DFT results

Formula & Symmetry & Case & Functional & Remark & Result & lab value \\
\hline
MnFePtNi9 & P4mm & - & GGA-PBEsol & - & magnetization M 0.97 Bohr magnetons per atom & - \\
tetragonal PtPd$_6$Au & P4/mmm, #123 & - & EAM (force field) & - & lowest q = 0 optical phonon frequency ν$_{opt}$ (minus sign if imaginary) 77.46 cm^-1 & - \\
tetragonal AuZrP₂ & P4/nmm, #129 & - & AM05 & - & E$_{form}$ -0.64 eV per atom & - \\
Y2Pt4ZnGa3 & P-4m2 & - & r2SCAN+rVV10 & doubtful: it includes the strain energy of another functional's geometry & E$_{form}$ -1.02 eV per atom & - \\
Heusler NbCo$_2$Al & Fm$\bar{3}$m, #225 & at 4 GPa & GGA-PBEsol & - & volume 12.5 Å^3/atom & - \\
scheelite-type yttrium orthovanadate & I4$_1$/a, #88 & - & GGA-PBEsol & - & calculated E$_{gap}$ 2.75 eV & YVO4 (I41/amd): band gap = 3.8 eV \\
orthorhombic As$_2$Te$_3$ (arsenic tritelluride) & Pnma, #62 & - & rMGGAC & doubtful & calculated lowest direct bandgap 0.550 eV & As2Te3 (C2/m): band gap = 1.0 eV (298 K) \\
BeIn2SiN4 & I-42m & - & PET-OMat-S (machine-learned potential) & - & volume 11.9 Å^3/atom & - \\
trigonal NiAgPd$_2$In$_2$ & P3m1, #156 & +2% biaxial strain in the (11-20) plane, other dimensions held & HSE & - & calculated E$_{gap}$ 0.00 eV & - \\
monoclinic PtSeTe & C2/m, #12 & - & r2SCAN+rVV10 & - & bulk elastic modulus 51 GPa & - \\
Li2CdSiS2Se2 & Cc & -0.75% biaxial strain in the (001) plane & r²SCAN & - & longest Li bond length in the first coordination shell 2.530 Å; out-of-plane strain ε$_⊥$ for the (001) orientation 0.439 % & - \\
monoclinic ZrTaSn$_2$S$_8$ & P2/m, #10 & - & PET-OMat-S (machine-learned potential) & doubtful: it includes the strain energy of another functional's geometry & E$_{form}$ -0.79 eV per atom & - \\
orthorhombic Cu$_5$Sn & Cmmm, #65 & at 4 GPa & PET-OMat-S (machine-learned potential) & - & volume 13.2 Å^3/atom & - \\
NiTe2 & Cmcm & - & r²SCAN & doubtful: it includes the strain energy of another functional's geometry & E$_{form}$ -0.16 eV per atom & NiTe2 (P-3m1): formation enthalpy = -21 kcal/mol, or -0.304 eV/atom (298 K) \\
C2H8FN4O4P & Cc & -0.5% uniaxial strain along [001] & r2SCAN+rVV10 & doubtful & m$_h$* (harmonic average over directions) 9.287 m_0 & - \\
TaSSe & - & two-dimensional (2D) nanosheet, +2% uniaxial strain along a shortest lattice vector & r²SCAN & - & average nearest-neighbour interatomic distance 2.506 Å; separation of the outermost nuclei along the surface normal 3.190 Å; distance from selenium to the closest atom in its first coordination shell 2.595 Å; longest Se bond length in the first coordination shell 2.616 Å; in-plane lateral strain -0.698 % & - \\
Ta2Mo2CN3 & P3m1 & +1% uniaxial strain along [0001] & GGA-PBEsol & - & N(E) within ~0.2 eV of E$_F$ 0.319 states/eV per atom; energy relative to the unstrained structure 2.258 meV per atom; uniaxial stress σ (positive in tension) 7.148 GPa & - \\
tetragonal MgAg$_2$SnS$_4$ & P$\bar{4}$2m, #111 & - & r²SCAN & - & E$_{form}$ -0.66 eV per atom & - \\
monoclinic C$_5$H$_5$ClIN & P2$_1$/m, #11 & - & HISS+SOC & - & calculated E$_{gap}$ 3.18 eV & - \\
PNi2GaO6 & R3 & - & r²SCAN & - & magnetization M 0.00 Bohr magnetons per atom & - \\
rhombohedral AuCuBr$_6$ & R$\bar{3}$, #148 & - & DFT-LDA & - & E$_{form}$ -0.40 eV per atom & - \\
tetragonal CdB$_2$O$_4$ (cadmium metaborate) & I4/m, #87 & -1.2% uniaxial strain along [001] & DFT-LDA & - & m$_h$* (harmonic average over directions) 1.391 m_0; energy relative to the unstrained structure 1.856 meV per atom; uniaxial stress σ (positive in tension) -5.274 GPa & - \\
orthorhombic AgCu$_4$CoSn$_2$ & Pmm2, #25 & -1% biaxial strain in the (010) plane & optPBE-vdW & doubtful & N(E) within ~0.2 eV of E$_F$ 0.599 states/eV per atom; near-E$_F$ spin polarization -33.88 %; largest on-site spin moment 0.790 μB; energy relative to the unstrained structure 1.456 meV per atom & - \\
tetragonal Mg$_2$HfTiIr$_2$Zn$_2$ & P$\bar{4}$m2, #115 & - & rev-vdW-DF2 & - & N(E) within ~0.2 eV of E$_F$ 0.666 states/eV per atom & - \\